First-principles data

According to MACE-MPA-0 (machine-learned potential), Zr4Au [#139] has a formation energy per atom of -0.23 eV per atom.
At the DFT-PBEsol level, Ba3As2Sb [#189] shows a formation energy per atom of -1.03 eV per atom.
According to SevenNet-l3i5 (machine-learned potential), TaPt2Ni [#139] has a formation energy per atom of -0.63 eV per atom.
According to DFT (LDA), Tl2SeSO5 [#1] (remark: doubtful: it includes the strain energy of another functional's geometry) has a formation energy per atom of -1.12 eV per atom.
According to r²SCAN+rVV10, CdGe2O2Br2 [#12] has a formation energy per atom of -1.13 eV per atom.
According to r²SCAN-L, Ti3Mo3Ge2Si [#189] has a formation energy per atom of -0.48 eV per atom.
At the DFT-PBEsol level, Ga2Ge [#12] (remark: doubtful: the cells may differ in a second way, such as a distortion that only some of them made, so their differences needn't come from the stated change) shows a formation energy per atom of 0.10 eV per atom.
At the DFT-PBEsol level, CaPdLiZn [R3m] shows a formation energy per atom of -0.41 eV per atom.
At the DFT-r2SCAN level, CrAu3 [#221] (remark: not the ground state) shows a formation energy per atom of -0.05 eV per atom.
According to N12, NaRbK2OI2 [#107] has a formation energy per atom of -1.19 eV per atom.
According to PBEsol+D3, ordered Mg0.75Hg0.25O [#65] (remark: doubtful: it includes the strain energy of another functional's geometry) has a formation energy per atom of -2.23 eV per atom.
According to DFT-HSE06, ScTi2B6 [P6/mmm] (remark: doubtful: it includes the strain energy of another functional's geometry) has a formation energy per atom of -1.06 eV per atom.
At the SevenNet-l3i5+D3(BJ) (machine-learned potential) level, Sn4O2F2IBr [#35] shows a formation energy per atom of -1.54 eV per atom.
According to DFT-r2SCAN, VMn2 [#139] has a formation energy per atom of 0.13 eV per atom.
According to DFT-r2SCAN, ordered ZnGe0.5Si0.5N2 [#82] has a formation energy per atom of -0.64 eV per atom.
At the DFT-HSE06 level, Ti3Os [#71] shows a formation energy per atom of -0.48 eV per atom.
At the DFT-r2SCAN level, Ti3Pt4 [#139] shows a formation energy per atom of -0.90 eV per atom.
According to DFT-HSE06, AgPd [#141] (remark: doubtful: it includes the strain energy of another functional's geometry) has a formation energy per atom of -0.13 eV per atom.
According to optB86b-vdW, HfZrCdAg [#99] has a formation energy per atom of -0.12 eV per atom.
According to r²SCAN+rVV10, Hf2PtS2Se4 [#156] has a formation energy per atom of -1.23 eV per atom.
According to RPA@r²SCAN, LiNiH3 [#221] has a formation energy per atom of -0.16 eV per atom.
At the DFT-HSE06 level, Ag8BC3 [Pm-3m] (remark: doubtful: it includes the strain energy of another functional's geometry) shows a formation energy per atom of 1.49 eV per atom.
At the DFT-PBEsol level, CsKAgSb [Ama2] shows a formation energy per atom of -0.36 eV per atom.
According to PET-OMAD-S (machine-learned potential), In6AsP2Sb3 [C2/m] has a formation energy per atom of -0.02 eV per atom.
At the DFT (LDA) level, LaPtAsO [#129] shows a formation energy per atom of -2.03 eV per atom.
At the DFT-PBEsol level, Sr2PdAg [#123] shows a formation energy per atom of -0.37 eV per atom.
According to DFT-HSE06, AlIn3Ga2As2P4 [#5] has a formation energy per atom of -0.43 eV per atom.
According to OFR2, Ga2Al3PN4 [#160] (remark: doubtful: it includes the strain energy of another functional's geometry) has a formation energy per atom of -0.83 eV per atom.
At the rSCAN level, CsLi2LaI6 [#146] (remark: doubtful: it includes the strain energy of another functional's geometry) shows a formation energy per atom of -1.72 eV per atom.
At the rSCAN level, Pt2In2Sn [#164] (remark: doubtful: it includes the strain energy of another functional's geometry) shows a formation energy per atom of -0.48 eV per atom.
At the DFT-PBEsol level, CuPdP [#129] shows a formation energy per atom of -0.21 eV per atom.
According to DFT-PBEsol, ordered Cu2SiS2Te0.5Se0.5 [#8] has a formation energy per atom of -0.38 eV per atom.